The (10-10) surface of CaSb (space group P63/mmc) (thickness t = 8.2 Å) was studied in HISS (remark: doubtful: it includes the strain energy of another functional's geometry), where its surface energy equals 0.5 J/m2.